## wz-ZnO with a cation-site Ca concentration of 16.7%, σ = 0, Zn40Ca8O48 SQS (one configuration), lowest path found for P reversal of 48 f.u., no constraint on the path
r2SCAN+rVV10 results
transition-state volume per cation: 25.07 Å^3
c/a ratio at the transition state: 1.519
computed band gap Eg (at the transition state): 1.72 eV

## wurtzite AlN co-doped with Zn (8.33% of cation sites) and Ti (8.33% of cation sites), Al40Zn4Ti4N48 SQS (one configuration), (0001) film strained biaxially by -1%, homogeneous +P to -P or reverse switching through the layered hexagonal structure
r2SCAN+rVV10 results
transition-state volume per cation: 18.87 Å^3
c/a ratio at the transition state: 1.454
computed band gap Eg (at the transition state): 1.46 eV

## zinc blende AlN with Mg on 6.25% of the cation sites and Mo on 2.08% of the cation sites, stress-free, one quasi-random Al44Mg3MoN48 cell
r2SCAN+rVV10 results
crystal volume per cation-sublattice site: 21.20 Å^3

## polar orthorhombic ZrO2 (space group 29) with a cation-site Sn fraction of 6.25%, (111) film, biaxial strain ε = 0%, one quasi-random cation arrangement in a Zr30Sn2O64 cell
r2SCAN+rVV10 results
crystal volume per cation-sublattice site: 33.88 Å^3
average anion off-centering along the polar direction, relative to the fluorite sites: 0.280 angstrom
σin-plane, mean (+ tensile, − compressive): -0.3 GPa

## La-substituted polar orthorhombic ZrO2 with La on 6.25% of cation sites and 1.56% of the O sites vacant to compensate it, polar-phase (111) in-plane lattice, ε∥ = -3%, this phase in its lowest-energy epitaxial orientation, single quasirandom Zr30La2O63 supercell
r2SCAN+rVV10 results
crystal volume per cation-sublattice site: 33.68 Å^3
σin-plane, mean (+ tensile, − compressive): -10.9 GPa

## polar orthorhombic (Pca21) HfO2 with Al on 3.12% of the cation sites and V on 3.12% of the cation sites, σ = 0, one Hf30AlVO64 SQS supercell, coherent polarization reversal with polar/spacer layer exchange
r2SCAN+rVV10 results
transition-state volume per cation: 34.69 Å^3
computed band gap Eg (at the transition state): 2.30 eV

## antipolar Pbca-ZrO2 with 6.25% of the host cations replaced by calcium and 3.12% of the oxygen sites left vacant to compensate, polar-phase (001) in-plane lattice, ε∥ = -2%, this phase in its lowest-energy epitaxial orientation, single quasirandom Zr30Ca2O62 supercell
r2SCAN+rVV10 results
crystal volume per cation-sublattice site: 33.80 Å^3
σin-plane, mean (+ tensile, − compressive): -1.7 GPa

## wurtzite AlN co-doped with In (4.17% of cation sites) and Gd (4.17% of cation sites), no applied stress, one quasirandom Al44In2Gd2N48 supercell, single-domain homogeneous reversal by way of the h-BN-type structure
r2SCAN+rVV10 results
remark: 4f levels left out
transition-state volume per cation: 20.56 Å^3
c/a ratio at the transition state: 1.287
computed band gap Eg (at the transition state): 3.20 eV

## rock salt AlN with Dy on 25% of the cation sites, stress-free, one quasi-random Al36Dy12N48 cell
r2SCAN+rVV10 results
crystal volume per cation-sublattice site: 20.64 Å^3

## Y-substituted polar orthorhombic HfO2 with Y on 6.25% of cation sites and 1.56% of the O sites vacant to compensate it, uniform switching through the tetragonal structure, (111) film, ε_biax = +3%, one quasirandom Hf30Y2O63 cell
r2SCAN+rVV10 results
remark: the tetragonal structure is no minimum here, so the path may pass by others
transition-state volume per cation: 34.31 Å^3
computed band gap Eg (at the transition state): 4.03 eV

## polar orthorhombic (Pca21) HfO2 with La on 12.5% of the cation sites and compensating vacancies on 3.12% of the O sites, with the dopants filling adjacent cation planes in turn, normal to the polar phase's b axis, stress-free, Hf28La4O62 cell
r2SCAN+rVV10 results
crystal volume per cation-sublattice site: 34.49 Å^3
average anion off-centering along the polar direction, relative to the fluorite sites: 0.256 angstrom

## wurtzite ZnO with Cd on 8.33% of the cation sites, (0001) film at -3% biaxial strain, one quasi-random Zn44Cd4O48 cell
r2SCAN+rVV10 results
crystal volume per cation-sublattice site: 23.33 Å^3
c/a ratio: 1.709
average internal cell parameter u, in units of c: 0.3642
σin-plane, mean (+ tensile, − compressive): -6.3 GPa

## polar orthorhombic (Pca21) ZrO2 with Ga on 6.25% of the cation sites and compensating vacancies on 1.56% of the O sites, (111) film at -1% biaxial strain, one quasi-random Zr30Ga2O63 cell, lowest unconstrained path found for polarization reversal in 32 formula units
r2SCAN+rVV10 results
remark: the polar phase is strongly distorted
transition-state volume per cation: 33.80 Å^3
computed band gap Eg (at the transition state): 4.00 eV

## Mg-substituted polar orthorhombic HfO2 with Mg on 6.25% of cation sites and 3.12% of the O sites vacant to compensate it, uniform switching through the tetragonal structure, (001) film, ε_biax = -2%, one quasirandom Hf30Mg2O62 cell
r2SCAN+rVV10 results
remark: the tetragonal structure is distorted
transition-state volume per cation: 32.10 Å^3
computed band gap Eg (at the transition state): 4.72 eV

## antipolar Pbca phase of HfO2 with Y and Ta substituted on 6.25% and 6.25% of the cation sites, respectively, polar-phase (001) in-plane lattice, ε∥ = +2%, this phase in its lowest-energy epitaxial orientation, single quasirandom Hf28Y2Ta2O64 supercell
r2SCAN+rVV10 results
crystal volume per cation-sublattice site: 33.77 Å^3
σin-plane, mean (+ tensile, − compressive): 7.9 GPa

## antipolar Pbca-ZrO2 with 3.12% of the host cations replaced by beryllium and 1.56% of the oxygen sites left vacant to compensate, polar-phase (001) in-plane lattice, ε∥ = +2%, this phase in its lowest-energy epitaxial orientation, single quasirandom Zr31BeO63 supercell
r2SCAN+rVV10 results
crystal volume per cation-sublattice site: 34.39 Å^3
σin-plane, mean (+ tensile, − compressive): 6.7 GPa